DFT results

MgMn2Au4Al (space group P4/mmm, #123)
functional: r2SCAN meta-GGA
C11: 186 GPa
C12: 61.9 GPa
C13: 107 GPa
C33: 131 GPa
C44: 65.5 GPa
C66: 11.0 GPa

LiBaTaS4 (space group P21/m)
functional: r2SCAN+rVV10 shifted to the HSE06 gap
direct optical absorption onset E_onset at 1 μm⁻¹: 3.48 eV
calculated absorption edge offset above Eg: 0.42 eV
direct optical absorption onset E_onset at 10 μm⁻¹: 3.61 eV
α_dir(589 nm): 0.00 per μm
ideal solar conversion efficiency of a 0.5 micron thick PV cell without phonon-assisted absorption: 1.6 %

MnRhAl2 (space group P4/mmm, #123)
functional: r2SCAN meta-GGA
plasma energy: 5.12 eV
√⟨v_F²⟩: 6.46 ×10⁵ m/s
λ × ρ0: 13.3 ×10⁻¹⁶ Ω m²
minimum plasma frequency: 4.43 eV
max. plasma freq.: 6.28 eV
resistivity–mean free path product along the best axis: 9.48 ×10⁻¹⁶ Ω m²

RbScO2 (space group P63/mmc, #194)
functional: HSE06 hybrid DFT
calculated electronic band gap: 5.09 eV

Fe3V2Sb(PO4)6 (space group R3, #146)
functional: r2SCAN+U shifted to the HSE06 gap
static index of refraction (electronic only): 1.82
high-frequency dielectric constant ε∞: 3.31
refractive index n (λ = 589 nm): 1.75
long-wavelength birefringence: 0.168
birefringence value (Δn) at λ = 589 nm: 0.053
direct optical absorption onset E_onset at 1 μm⁻¹: 1.73 eV

FrIn3I8 (space group P-3m1, #164)
functional: r2SCAN+rVV10
5s-projected electron count per In site in the occupied bands: 1.3
In 5s-band center vs. VBM (occupied states): -4.27 eV
5p-projected electron count per In site in the occupied bands: 1.4
5p-projected electron count per I site in the occupied bands: 5.3
I 5p-band center vs. VBM (occupied states): -1.39 eV

PdPtAuSn (space group I-4m2, #119)
functional: r2SCAN meta-GGA
shortest Pd–Au bond length: 2.85 Å
shortest Pd–Sn bond length: 2.85 Å
shortest Pt–Au bond length: 2.85 Å

YMo2Fe2 (space group I4/mmm, #139)
functional: r2SCAN meta-GGA
reflectance (λ = 450 nm): 60 %
reflectance (λ = 550 nm): 59 %
reflectance (λ = 633 nm): 54 %
reflectance (λ = 650 nm): 53 %